## non-crystalline In–Ga–Zn oxide with [In]:[Ga]:[Zn] = 4:2:3, O atom (bonded to 2 In, 1 Ga and 1 Zn; 3.48 Å from the defect) at interstitial H (charge +1; as a hydroxyl; nearest metals Ga at 2.3 Å, Zn at 2.4 Å, Ga at 2.8 Å, In at 3.1 Å and Zn at 3.2 Å)
DFT (r2SCAN) results
remark: not checked against measurements; a learned potential made the glass; without the cell's charged background, about 0.2 eV higher per unit of positive charge; with the core hole its sign may differ
initial-state O 1s binding-energy shift (relative to its element's mean in the defect-free film): 0.29 eV
initial-state O 1s binding-energy shift (relative to the same atom without the defect): 0.04 eV

## amorphous form of InGaZnO4, O atom (bonded to 1 In, 1 Ga and 2 Zn; 3.47 Å from the defect) at an O vacancy (charge 0; the missing O was bonded to 2 In, 1 Ga and 1 Zn; nearest metals In at 2.1 Å, Zn at 2.2 Å, In at 2.3 Å, Ga at 2.4 Å and Zn at 3.3 Å)
DFT (r2SCAN) results
remark: not checked against measurements; a learned potential made the glass; with the core hole its sign may differ
initial-state O 1s binding-energy shift (relative to its element's mean in the defect-free film): 0.32 eV
initial-state O 1s binding-energy shift (relative to the same atom without the defect): -0.33 eV